{"formula": "Ga6La4O15", "sg": "#46", "xc": "DFT-HSE06", "calculated minimum direct energy gap [eV]": 4.73, "calculated band gap with SOC [eV]": 4.72}
{"formula": "ZnAl2As2Te", "sg": "Pca21", "xc": "DFT-HSE06", "calculated minimum direct energy gap [eV]": 2.36}
{"formula": "As2Mg7Te6Zn2", "sg": "#115", "xc": "DFT-HSE06", "calculated minimum direct energy gap [eV]": 1.62}
{"formula": "Cu3PSe2S2", "sg": "P-421m", "xc": "DFT-HSE06", "calculated minimum direct energy gap [eV]": 1.57, "calculated band gap with SOC [eV]": 1.42}
{"formula": "In3O6Sb", "sg": "#148", "xc": "DFT-HSE06", "calculated minimum direct energy gap [eV]": 3.65}
{"formula": "Ba4O11Sc2Zr2", "sg": "#123", "xc": "DFT-HSE06", "calculated minimum direct energy gap [eV]": 3.22}
{"formula": "Be2GaN5Si2", "sg": "#20", "xc": "DFT-HSE06", "calculated minimum direct energy gap [eV]": 4.81, "calculated band gap with SOC [eV]": 4.75}
{"formula": "Bi11GdO30S6", "sg": "#1", "xc": "DFT-HSE06", "calculated minimum direct energy gap [eV]": 3.72}
{"formula": "neodymium vanadate (NdVO4)", "sg": "#14", "xc": "DFT-HSE06", "remark": "4f levels left out", "calculated minimum direct energy gap [eV]": 5.16, "calculated band gap with SOC [eV]": 5.07, "experiment": "optical gap 3.26 eV (monazite, 298 K, metastable, recovered after decompression from 12 GPa, optical absorption)"}
{"formula": "Ba3Fe2TiO9", "sg": "P63mc", "xc": "DFT-HSE06", "calculated minimum direct energy gap [eV]": 2.24, "crystal density [g cm⁻³]": 6.13, "decomposition energy (negative if stable) [meV/atom]": 32}
{"formula": "ordered Sn0.5Si0.5O2", "sg": "#9", "xc": "DFT-r2SCAN", "calculated minimum direct energy gap [eV]": 3.23}
{"formula": "Cs3CuLi2Te3", "sg": "#59", "xc": "HSE06+D3", "calculated minimum direct energy gap [eV]": 2.31, "calculated band gap with SOC [eV]": 1.99, "crystal density [g cm⁻³]": 5.13, "decomposition energy (negative if stable) [meV/atom]": 19}